Task: estimate the HISS result for a germanium dopant on an aluminum site (site 4 of 4) in TiNb2Al9 (Fmmm) (substituted fraction x = 1/27).
Answer: density of states within about 0.4 eV of the Fermi energy 0.195 states/eV per atom

Q: What does HISS give for neutral oxygen in an interstitial position in V2W (I4/mmm) (simulation box of 27 atoms)?
A: The density of states within about 0.4 eV of the Fermi energy is 0.703 states/eV per atom.

Q: What does HSE06 hybrid DFT give for a neutral missing nickel atom (site 2 of 3) in ScNi7 (P-6m2) (simulation box of 24 atoms)?
A: The density of states within about 0.4 eV of the Fermi energy is 0.299 states/eV per atom, the spin polarization near E_F is -26.54 %, the cell spin magnetic moment is 12.35 Bohr magnetons and the largest single-site spin moment (m_max) is 0.982 Bohr magnetons.

Q: What does WC give for InAu3 (Fm-3m)?
A: The density of states within about 0.4 eV of the Fermi energy is 0.286 states/eV per atom.

Task: estimate the HSE06 hybrid DFT result for a neutral missing tungsten atom in NbW2Mo3 (Cmmm) (simulation box of 36 atoms).
Answer: density of states within about 0.4 eV of the Fermi energy 0.448 states/eV per atom

Task: estimate the HSE06 hybrid DFT result for Li substituting for V in A15 V3Pd (Pm-3n) (1 in 24).
Answer: density of states within about 0.4 eV of the Fermi energy 0.793 states/eV per atom

Q: What does optB88-vdW give for a neutral missing ruthenium atom (8-fold site) in Sc4Ru3Ga (R-3m) (simulation box of 32 atoms)?
A: The density of states within about 0.4 eV of the Fermi energy is 0.532 states/eV per atom.

Task: estimate the LAK result for a palladium dopant on a silicon site in Hf2Si (I4/mcm) (25% Pd-doped).
Answer: density of states within about 0.4 eV of the Fermi energy 0.614 states/eV per atom

Q: What does HSEsol give for a nickel dopant on a copper site (8-fold site) in Ag5Cu4 (I4/mmm) (12.5% Ni-doped)?
A: The density of states within about 0.4 eV of the Fermi energy is 0.255 states/eV per atom.

Task: estimate the HISS result for a neutral La vacancy in La3IrIn3Sn2 (P31m) (27-atom cell).
Answer: density of states within about 0.4 eV of the Fermi energy 0.252 states/eV per atom

Q: What does vdW-DF3-opt1 give for an arsenic dopant on a tantalum site in 2H-TaS2 (substituted fraction x = 1/8) (remark: doubtful: the cells may differ in a second way, such as a distortion that only some of them made, so their differences needn't come from the stated change)?
A: The density of states within about 0.4 eV of the Fermi energy is 0.514 states/eV per atom.

Task: estimate the rev-vdW-DF2 result for alpha-Bi (remark: doubtful).
Answer: density of states within about 0.4 eV of the Fermi energy 0.203 states/eV per atom

Task: estimate the DFT (PBEsol) result for a neutral missing niobium atom in Nb2WSi6 (C222) (simulation box of 36 atoms).
Answer: density of states within about 0.4 eV of the Fermi energy 0.299 states/eV per atom

Q: What does DFT (PBEsol) give for a neutral indium antisite on the nickel site in La2Pt3NiIn2 (P3m1) (simulation box of 32 atoms)?
A: The density of states within about 0.4 eV of the Fermi energy is 0.542 states/eV per atom.

Q: What does SOGGA11 give for a gallium dopant on an aluminum site in Y2Cu3Zn4Al (P-4m2) (substituted fraction x = 1/4)?
A: The density of states within about 0.4 eV of the Fermi energy is 0.542 states/eV per atom.

Task: estimate the r2SCAN+rVV10 result for an yttrium dopant on a chromium site in TiCr2 (Fd-3m) (substituted fraction x = 1/16).
Answer: density of states within about 0.4 eV of the Fermi energy 0.755 states/eV per atom

Q: What does r2SCAN+rVV10 give for a lead dopant on a manganese site in Heusler Co2MnGa (Fm-3m) (substituted fraction x = 1/8)?
A: The density of states within about 0.4 eV of the Fermi energy is 0.718 states/eV per atom, the spin polarization near E_F is -0.37 %, the cell spin magnetic moment is 34.63 Bohr magnetons and the largest single-site spin moment (m_max) is 3.175 Bohr magnetons.

Task: estimate the OFR2 result for Zr substituting for Ti in WTiC2 (Pmm2) (1 in 8).
Answer: density of states within about 0.4 eV of the Fermi energy 0.716 states/eV per atom

Task: estimate the BEEF-vdW result for Cd substituting for In (site 2 of 3) in Ni6AuIn4Bi (P-6m2) (1 in 12).
Answer: density of states within about 0.4 eV of the Fermi energy 0.650 states/eV per atom

Q: What does DFT (PBEsol) give for a gadolinium dopant on a vanadium site in D022 VAl3 (substituted fraction x = 1/9)?
A: The density of states within about 0.4 eV of the Fermi energy is 0.345 states/eV per atom and the spin polarization near E_F is -3.96 %.

Q: What does OFR2 give for a neutral missing magnesium atom (11-fold site) in BaMg6Zn4 (P-6m2) (simulation box of 33 atoms)?
A: The density of states within about 0.4 eV of the Fermi energy is 0.450 states/eV per atom.

Q: What does r2SCAN meta-GGA give for Ta3TiC2Sn2 (P3m1)?
A: The density of states within about 0.4 eV of the Fermi energy is 0.459 states/eV per atom.

Q: What does r2SCAN meta-GGA give for an aluminum dopant on a platinum site (12-fold site) in CrPt5As (P4/mmm) (substituted fraction x = 1/20)?
A: The density of states within about 0.4 eV of the Fermi energy is 0.636 states/eV per atom, the spin polarization near E_F is 58.80 %, the cell spin magnetic moment is 14.48 Bohr magnetons and the largest single-site spin moment (m_max) is 3.326 Bohr magnetons.

Task: estimate the HSE06 hybrid DFT result for an antimony dopant on a tin site (next to 4 Hf, 4 Nb and 1 Zr) in HfZrNb2Sn2 (I4mm) (substituted fraction x = 1/10).
Answer: density of states within about 0.4 eV of the Fermi energy 0.386 states/eV per atom

Q: What does r2SCAN meta-GGA give for a neutral aluminum antisite on the ruthenium site in Ru2CoPtAl4 (Cmmm) (simulation box of 32 atoms)?
A: The density of states within about 0.4 eV of the Fermi energy is 0.276 states/eV per atom, the spin polarization near E_F is 9.64 %, the cell spin magnetic moment is 2.686 Bohr magnetons and the largest single-site spin moment (m_max) is 1.074 Bohr magnetons.

Task: estimate the r2SCAN meta-GGA result for Mg substituting for Sn in BaNi2SnSb (P4/nmm) (10% Mg).
Answer: density of states within about 0.4 eV of the Fermi energy 0.706 states/eV per atom

Task: estimate the r2SCAN-L result for As substituting for P in LaRhP (P63/mmc) (1 in 8) (remark: doubtful: the cell isn't fully relaxed).
Answer: density of states within about 0.4 eV of the Fermi energy 0.765 states/eV per atom

Q: What does WC give for Ca substituting for Pd (site 2 of 2) in TiAl3-type Pd3In (I4/mmm) (1 in 24)?
A: The density of states within about 0.4 eV of the Fermi energy is 0.434 states/eV per atom.

Task: estimate the HSE06 hybrid DFT result for a barium dopant on a lanthanum site in SrLaAuIn (F-43m) (substituted fraction x = 1/8).
Answer: density of states within about 0.4 eV of the Fermi energy 0.573 states/eV per atom

Task: estimate the WC result for L12 TiPd3 (remark: doubtful: the average over energy may be far from the value at the Fermi level itself, and can even change the other way).
Answer: density of states within about 0.4 eV of the Fermi energy 0.929 states/eV per atom

Q: What does DFT (PBEsol) give for a neutral missing copper atom in YCu6O8Cl (Fm-3m) (simulation box of 32 atoms)?
A: The density of states within about 0.4 eV of the Fermi energy is 0.461 states/eV per atom.

Task: estimate the AM05 result for KNa2 (P63/mmc).
Answer: density of states within about 0.4 eV of the Fermi energy 0.590 states/eV per atom